Calculated properties

Crystal & Space group & Case & Method & Result \\
\hline
Pt$_2$Au$_3$Ag$_2$(001) & #12 & 17.0 Å thick film & r2SCAN meta-GGA & mean distance to the nearest neighbour 2.792 Å; distance between the film's outermost nuclei 15.54 Å; shortest distance between two atoms 2.747 Å \\
FeOsAl$_4$ & #26 & - & r2SCAN meta-GGA & formation energy -0.33 eV/atom \\